{"formula": "BaSrZnN₂", "sg": "I4mm", "xc": "PET-OMat-S (machine-learned potential)", "incompressibility [GPa]": 57}
{"formula": "Na₂ScInBr₆", "sg": "R3", "xc": "GGA-PBEsol", "incompressibility [GPa]": 18}
{"formula": "MgLaSn", "sg": "P4/nmm", "xc": "MACE-MPA-0 (machine-learned potential)", "incompressibility [GPa]": 51}
{"formula": "TaCuAl", "sg": "Imma", "xc": "MACE-MPA-0 (machine-learned potential)", "incompressibility [GPa]": 190}